DFT results

4H-SiC (P63mc), Mg on Si's site, 4H polytype, charge -1, spin 1/2, on the quasi-cubic site of Si, about Cs symmetry, nucleus: Si with 4 C at 1.85 to 1.89 Å, 1.85 Å from the atom with the most spin, mean of 2 alike | HSE (remark: the isotropic part lacks core polarization) | A_iso(²⁹Si) 28.5 MHz | anisotropic HF interaction constant b for ²⁹Si (defined by A∥ = a + 2b) 0.65 MHz
diamond cubic Si (Fd-3m), Au on Si's site next to interstitial F, charge +1, spin 1/2, about Cs symmetry, nucleus: Si with 3 Si at 2.33 to 2.36 Å and 1 Au at 2.44 Å, 4.18 Å from the atom with the most spin, mean of 2 alike | r2SCAN on HSE06 geometries (remark: rough, as it's sensitive to the k-mesh; the isotropic part lacks core polarization) | A_iso(²⁹Si) -26.5 MHz | anisotropic HF interaction constant b for ²⁹Si (defined by A∥ = a + 2b) -9.27 MHz
sinoite (Si2N2O), complex of an oxygen-on-nitrogen antisite defect and a missing silicon atom (O_N–V_Si), charge -2, spin 1/2, about C1 symmetry, nucleus: Si with 1 O at 1.63 Å and 3 N at 1.66 to 1.73 Å, 1.66 Å from the atom with the most spin | PBEsol on HSE06 geometries (remark: the isotropic part lacks core polarization) | A_iso(²⁹Si) 16.8 MHz | anisotropic HF interaction constant b for ²⁹Si (defined by A∥ = a + 2b) -1.61 MHz
α-quartz SiO2 (P3221), C on O's site, charge +1, spin 1/2, about C1 symmetry, nucleus: Si with 3 O at 1.58 to 1.86 Å and 1 C at 1.84 Å, part of the defect, 1.84 Å from the atom with the most spin | HSE (remark: this charge is never the stable one; the isotropic part lacks core polarization) | A_iso(²⁹Si) 56.7 MHz | anisotropic HF interaction constant b for ²⁹Si (defined by A∥ = a + 2b) -3.01 MHz
beta-Si3N4, phosphorus substitutional on nitrogen (P_N), charge -1, spin 1/2, on the N site with 3 Si at a mean 1.74 Å, about C1 symmetry, nucleus: Si with 4 N at 1.70 to 1.74 Å, 3.19 Å from the atom with the most spin | HSE (remark: this charge is never the stable one; the isotropic part lacks core polarization) | A_iso(²⁹Si) -121 MHz | anisotropic HF interaction constant b for ²⁹Si (defined by A∥ = a + 2b) -6.94 MHz